monoclinic Ag5SeTe2 (space group C2/c, No. 15) was studied in PBEsol (remark: without LO-TO splitting), where its highest zone-center phonon frequency equals 217 cm-1.

Within MACE-MPA-0 (machine-learned potential), monoclinic KNaO6Ru2 (space group C2/c, No. 15) (remark: not the ground state; doubtful: it relaxed to a cell whose proportions differ from the given one's by over 8%; without LO-TO splitting) is found to have a highest zone-center phonon frequency of 798 cm-1.

Within PBEsol, rhombohedral La2ScY (space group R3m, No. 160) (remark: without LO-TO splitting) is found to have a highest zone-center phonon frequency of 144 cm-1.

Within PBEsol, rhombohedral BaCuGeSr (space group R3m, No. 160) (remark: without LO-TO splitting) is found to have a highest zone-center phonon frequency of 182 cm-1.

Within PBEsol, hexagonal GeHf4N2P (space group P-6m2, No. 187) (remark: without LO-TO splitting) is found to have a highest zone-center phonon frequency of 523 cm-1.

tetragonal CoV7 (space group I4/mmm, No. 139) was studied in MACE-MPA-0 (machine-learned potential) (remark: without LO-TO splitting), where its highest zone-center phonon frequency equals 258 cm-1.

BaAgI3 (space group C2/m) was studied in PBEsol (remark: without LO-TO splitting), where its highest zone-center phonon frequency equals 138 cm-1.

ZrTiN (space group C2/m) was studied in PBEsol (remark: without LO-TO splitting), where its highest zone-center phonon frequency equals 589 cm-1.